TlCr₄VS₈ (space group Cm, No. 8); DFT-r2SCAN; density ρ: 4.59 g/cm3; energy above the convex hull of competing phases: 3 meV/atom; atomization energy per atom: 4.21 eV/atom
YSnF7 (space group P21/m); DFT-PBE; density ρ: 4.02 g/cm3; energy above the convex hull of competing phases: -77 meV/atom; atomization energy per atom: 4.93 eV/atom
Sr₃CaSiI₄ (space group C2/m, No. 12); r2SCAN+rVV10; density ρ: 3.94 g/cm3; energy above the convex hull of competing phases: 40 meV/atom; atomization energy per atom: 3.53 eV/atom
Rb₃Cr₄F₁₂ (space group R-3, No. 148); r2SCAN+U; density ρ: 4.06 g/cm3
Li3Sr3SbP2 (space group P-62m); DFT-PBE; density ρ: 3.58 g/cm3; energy above the convex hull of competing phases: 23 meV/atom; atomization energy per atom: 3.11 eV/atom
CrTi2O5 (space group Pmma); r2SCAN+U; density ρ: 4.35 g/cm3; energy above the convex hull of competing phases: 86 meV/atom
spinel zinc iron oxide (space group Fd-3m, No. 227); DFT-PBE; density ρ: 5.23 g/cm3; energy above the convex hull of competing phases: 65 meV/atom; atomization energy per atom: 4.60 eV/atom; vs measured: density = 5200 kg/m³ (spinel)
TlTaS₂ (space group P6₃/mmc, No. 194); rev-vdW-DF2; density ρ: 9.01 g/cm3; energy above the convex hull of competing phases: 0 meV/atom; density of states at the Fermi energy: 0.43 per eV per atom